Simulation summary

gaseous Ti(OH)3, name: trihydroxotitanium | binary-encounter-Bethe (BEB) theory on G0W0 levels//ωB97X-D3(BJ) (remark: not checked against measurements) | maximum total electron-impact ionization cross section: 10.3 Å² | electron energy at the ionization cross section maximum: 90 eV
cobalt metal (Co) [Fm-3m], F adatom on the (111) surface, unreconstructed (332) vicinal face with 11.3 Å terraces, close-packed B ledges (triangular microfacets) decorated with one fluorine atom per 7.3 Å, each attached to 2 Co of the ledge's top edge | PBEsol (remark: not checked against measurements) | ΔE vs. lowest-energy terrace site: -0.53 eV
protonolysis reaction VCl₄(g) + HCOOH(g) → V(HCOO)Cl₃(g) + HCl(g) | PBE0-D3(BJ)//ωB97X-D3(BJ) (remark: the same calculation in ωB97M-V missed its lab check on transition metals' reaction enthalpies) | molar reaction enthalpy ΔrH at T = 298 K: 25.3 kJ/mol
wurtzite ZnO with Mn on 4.17% of the cation sites, stress-free, one quasi-random Zn46Mn2O48 cell | HSE06 (remark: not checked against measurements) | clamped static relative permittivity perpendicular to the c axis: 8.14 | static dielectric constant along c at fixed strain: 9.07